Crystal	Symmetry	System	Functional	Remark	Substitutional energy [eV]
ordered Zr0.25Ti0.75V2	P3m1	magnesium incorporated on the titanium sublattice (next to 1 Ti, 12 V and 3 Zr), substituted fraction x = 1/9	r2SCAN+SOC	doubtful: it includes the strain energy of another functional's geometry	0.45
Al4O7Sr	C2/c	zirconium incorporated on the aluminum sublattice (site 1 of 2), substituted fraction x = 1/8	DFT-LDA	doubtful: it includes the strain energy of another functional's geometry	1.45
Pt2PdAl	P4/mbm	Zn substituting for Al, 1 in 8	GGA-PBEsol	-	1.39
N2Si	Pa-3	vanadium incorporated on the silicon sublattice, substituted fraction x = 1/16	r²SCAN	-	2.39
MoSe2Te4W2	P-6m2	niobium incorporated on the molybdenum sublattice, substituted fraction x = 1/4	HSE	doubtful: it includes the strain energy of another functional's geometry	-1.11
Au4Ba3	R-3	platinum incorporated on the gold sublattice (site 1 of 3), substituted fraction x = 1/16	r²SCAN	-	-0.27
In2S2Se2Zn	P1	arsenic incorporated on the selenium sublattice (site 2 of 2), substituted fraction x = 1/10	HSE	-	1.84
cubic CTa	-	magnesium incorporated on the tantalum sublattice, substituted fraction x = 1/16	HSE	doubtful	1.96
beta-AlNi	-	silver incorporated on the aluminum sublattice, substituted fraction x = 1/16	HSE	-	1.94
B2 AlRu	-	rhenium incorporated on the aluminum sublattice, substituted fraction x = 1/16	r²SCAN	-	0.85
Cd7Se2Te5	R3m	mercury incorporated on the cadmium sublattice (site 4 of 7), substituted fraction x = 1/21	AM05	doubtful: it includes the strain energy of another functional's geometry	0.53
GeLaPtSi	P21/m	lead incorporated on the germanium sublattice, substituted fraction x = 1/8	GGA-PBEsol	-	1.10
Cu3Pt	Pm-3m	beryllium incorporated on the copper sublattice, substituted fraction x = 1/24	r²SCAN	-	-0.67
Cu2ZnGeTe4	I-42m	Hg substituting for Cu, 1 in 8	HSE	doubtful: it includes the strain energy of another functional's geometry	0.77
Cu3Sn	P63/mmc	Au substituting for Sn, 1 in 6	optB86b-vdW	doubtful: it includes the strain energy of another functional's geometry	-0.05
S4Se3SiY8	R-3m	tellurium incorporated on the selenium sublattice, substituted fraction x = 1/6	DFT-LDA	doubtful: it includes the strain energy of another functional's geometry	1.27
Fe5Al8	I-43m	Co substituting for Al (11-fold site), 1 in 16	GGA-PBEsol	-	0.03
ZrMn6GaGe5	P-6m2	Si substituting for Ge (site 4 of 4), 1 in 15	r2SCAN+rVV10	-	-0.10
CTi2Tl	P63/mmc	silicon incorporated on the carbon sublattice, substituted fraction x = 1/8	rSCAN	doubtful: it includes the strain energy of another functional's geometry	3.05
CaO4Ti2	Cmcm	bismuth incorporated on the calcium sublattice, substituted fraction x = 1/6	r²SCAN	-	7.06
rhombohedral AlBiO3	-	silver incorporated on the aluminum sublattice, substituted fraction x = 1/8	BEEF-vdW	doubtful: it includes the strain energy of another functional's geometry	9.22
CoGa3Ge2Sc3	P31m	copper incorporated on the germanium sublattice, substituted fraction x = 1/6	r²SCAN	-	0.51
SnSi6CGe6	Cm	As substituting for Ge (site 6 of 6), 1 in 18	PET-OMat-S (machine-learned potential)	-	-0.17
Al2CaPt7Sr2	C2/m	zinc incorporated on the aluminum sublattice, substituted fraction x = 1/6	GGA-PBEsol	-	1.05